Formula; Space group; Functional; Result
rhombohedral La2Ru; R-3m; r2SCAN+rVV10; magnetic moment 0.00 μB per atom
orthorhombic RbNa2BO3; Pmmn; r2SCAN+rVV10; magnetic moment 0.00 μB per atom
orthorhombic SrOs2O6; Amm2; r2SCAN meta-GGA; "density 7.85 g/cm³; cohesive energy 5.53 eV/atom"
hexagonal Li2Pt; P6/mmm; DFT (PBE); "density 8.49 g/cm³; energy above competing phases -59 meV/atom; cohesive energy 3.46 eV/atom; states at Fermi level 0.24 per eV per atom"
monoclinic NaLi2Cl3; P21/c; DFT (PBEsol); formation energy -1.83 eV per atom
Ca2Pt9B4; P-6m2; r2SCAN meta-GGA; "density 13.42 g/cm³; energy above competing phases -38 meV/atom; cohesive energy 6.01 eV/atom; states at Fermi level 0.18 per eV per atom"
orthorhombic CsK4Cl5; Pmmn; r2SCAN+rVV10; formation energy -2.28 eV per atom
orthorhombic Ti3PdPt2Sn3; Imm2; HSE06 hybrid DFT; computed least direct gap 1.21 eV